First-principles data

## neutral complex [Cu(NO2)(H2O)3] in water, roughly tetrahedral, singlet, ligand bound by 1 N; ligand, in any protonation state: nitrite
B3LYP-D4/C-PCM with no outer waters results
Cu–N bond distance to the ligand: 1.944 Å
minimum Cu–O(H2O) bond distance: 2.098 Å
longest Cu–O(H2O) bond: 2.495 Å

## neutral complex [Cu(NCS)(H2O)3] in water, distorted tetrahedral, singlet, ligand bound by 1 N; ligand, in any protonation state: thiocyanate
B3LYP-D4/C-PCM with no outer waters results
Cu–N bond distance to the ligand: 1.878 Å
minimum Cu–O(H2O) bond distance: 2.206 Å
longest Cu–O(H2O) bond: 2.232 Å